Task: estimate the DFT-r2SCAN result for interstitial Ag in Sr3Y(BO3)3 [R-3].
Answer: binding energy of one added Ag atom -4.89 eV, volume that one added Ag atom takes up 30.4 Å³ and change of the cell's net moment with one Ag atom added 1 μB

Q: What does DFT-r2SCAN give for Ag_i in La2MgO6Ru [R-3]?
A: The binding energy of one added Ag atom is -5.42 eV, the volume that one added Ag atom takes up is 25.2 Å³ and the change of the cell's net moment with one Ag atom added is -1 μB.

Q: What does DFT-r2SCAN give for Ag_i in arsenopyrite-type IrN2 (remark: may include the filling of a band, with the framework broken)?
A: The binding energy of one added Ag atom is -11.01 eV.

Task: estimate the DFT-r2SCAN result for Ag_i in Ca2Hf7O16 [R-3] (remark: with the framework broken).
Answer: binding energy of one added Ag atom -5.68 eV

Q: What does DFT-r2SCAN give for interstitial Ag in BaGa2Ge2O8 [C2/c]?
A: The binding energy of one added Ag atom is -2.74 eV, the volume that one added Ag atom takes up is 6.7 Å³ and the change of the cell's net moment with one Ag atom added is 0.00 μB.

Task: estimate the DFT-r2SCAN result for Ag_i in Al2Fe3Si3 [P-1].
Answer: binding energy of one added Ag atom -3.85 eV, volume that one added Ag atom takes up 20.8 Å³ and change of the cell's net moment with one Ag atom added 1 μB

Task: estimate the r2SCAN+rVV10 result for Ag_i in ordered CdTe0.5Se0.5 [P-4m2].
Answer: binding energy of one added Ag atom -1.69 eV, volume that one added Ag atom takes up 15.2 Å³ and change of the cell's net moment with one Ag atom added 0.00 μB

Q: What does r2SCAN+rVV10 give for Ag_i in BeHg3Se4 [I-42m] (remark: may include the filling of a band)?
A: The binding energy of one added Ag atom is -1.40 eV.